Simulation summary

Crystal	Symmetry	System	Method	Remark	Result
Co-Cu-Al compound CoCuAl2	No. 123	lattice fixed to that of TiCuAl2	PBEsol+DMFT	-	largest lasting moment of a d shell in the paramagnet 0.422 μB; largest instantaneous moment of a d shell 1.445 μB; mass enhancement of the quasiparticles 1.575
Sc-Ni-Zn-In compound Sc3Ni6Zn2In	No. 71	-	PBEsol+DMFT	-	largest lasting moment of a d shell in the paramagnet 0.091 μB; largest instantaneous moment of a d shell 0.980 μB; mass enhancement of the quasiparticles 1.249
PdCo8	I4/mmm	-	PBEsol+DMFT	-	largest lasting moment of a d shell in the paramagnet 0.995 μB; largest instantaneous moment of a d shell 1.689 μB; mass enhancement of the quasiparticles 2.688
BaSrCrTaO6	F-43m	at 2 GPa	PBEsol+DMFT	not the ground state	largest lasting moment of a d shell in the paramagnet 2.892 μB; largest instantaneous moment of a d shell 3.043 μB